Simulation summary

r2SCAN+U+rVV10 gives Rb$_3$Mn$_2$I$_2$Cl$_5$ in I4/mmm, #139 a nearest neighbours (Mn–Cl) of 2.54 Å, a nearest neighbours (Mn–I) of 2.88 Å and a nearest neighbours (Rb–Cl) of 3.42 Å.

r2SCAN+rVV10 gives BaCuScTe3 in Cmcm a nearest neighbours (Cu–Te) of 2.61 Å, a nearest neighbours (Sc–Te) of 2.92 Å and a nearest neighbours (Ba–Te) of 3.46 Å.